Computed values

At the MS-PBEl level, Heusler MnCo2Si (space group Fm-3m) shows a mean density of states in a window of roughly ±0.4 eV centred on EF of 0.307 states/eV per atom, a spin polarization near the Fermi level of 98.08 % and a maximum atom-resolved spin moment of 3.054 μ_B. As measured, MnCo2Si (Fm-3m) has an ordered moment of 3.57 μB (Heusler, for Mn).

According to r2SCAN+rVV10, a (110) slab of W5Ir4Ni (space group P4/mmm) (7.7 Å thick film) has a surface energy σ of 3.94 J/m2.

At the r²SCAN level, ordered In0.6Ga0.4As0.1P0.5Sb0.4 (space group C2) shows a ΔH_mix relative to In3Ga2As3Sb2 (I-4m2) and In3Ga2P3Sb2 (I-4m2) of 2.143 meV/atom.

At the PET-OMat-S (machine-learned potential) level, a neutral Si antisite on the C site (site 2 of 2) in Ge2Si3C3 (space group Amm2) (32-atom supercell, referenced to the pure elements) shows a defect formation energy of 0.53 eV.

According to optPBE-vdW, ordered AlAs0.6Sb0.4 (space group Imm2) has a harmonic mean of the directional hole effective masses of 0.318 m0.

At the r²SCAN level, a Nb atom occupying a Zr lattice site (site 3 of 6) in Zr6O11 (space group Pmm2) (8.33% Nb doping) shows a net spin magnetic moment per cell of 1 μ_B and a maximum atom-resolved spin moment of 0.540 μ_B.

At the PBEsol level, a (110) slab of Cu4As (space group I4/m) (8.2 Å thick film) shows a mean density of states in a window of roughly ±0.2 eV centred on EF of 0.342 states/eV per atom.

According to LDA, ordered Cs0.4Li0.6I (space group C2/m) has a computed energy gap of 3.64 eV.